PBEsol run on ZnN4H8Br2 in C2/m, No. 12, biaxial ε∥ = -1%, (001) plane finished: electron effective mass = 0.58 m_e
PBE run on SnC2O6 in C222, No. 21 finished: electron effective mass = 0.64 m_e
PBEsol+SOC run on ordered Ga0.25Al0.75P0.5As0.5 in Pm, No. 6, +2.4% [001] uniaxial strain finished: electron effective mass = 0.29 m_e
PBE run on Li5PS4Cl2 in Amm2, No. 38, ε = +1.5% along [010], all other strain components zero finished: electron effective mass = 1.26 m_e
PBE run on Al4As3PO16 in I-4, -1.5% uniaxial strain along [001] finished: electron effective mass = 0.66 m_e
vdW-DF-cx run on CaCl2-type CaBr2 in Pnnm, No. 58 finished: electron effective mass = 0.81 m_e
PBE+D3(BJ) run on Li5BiO in F-43m, at 2 GPa finished: electron effective mass = 0.05 m_e
PBEsol run on Sc2LuAlO6 in P-6m2, No. 187, under 3 GPa finished: electron effective mass = 0.58 m_e
optB88-vdW run on Ag4TiS4 in I-42m, No. 121 (remark: doubtful) finished: electron effective mass = 1.31 m_e
PBE run on ordered CuCl0.5Br0.5 in P3m1, No. 156, biaxial ε∥ = -0.8%, (0001) plane finished: electron effective mass = 0.18 m_e
PBEsol run on MnO in R-3m, No. 166, biaxial ε∥ = -1%, (0001) plane finished: electron effective mass = 0.32 m_e
PBEsol run on KCaCO3F in P-6m2, No. 187 finished: electron effective mass = 0.60 m_e